Simulation summary

Crystal & Symmetry & Method & Remark & ΔE$_{mix}$ vs. F$\bar{4}$3m HgS and F$\bar{4}$3m CdS [meV/atom] \\
\hline
CdHgS2 & P-4m2 & r2SCAN & doubtful: it includes the strain energy of another functional's geometry & 2.643 \\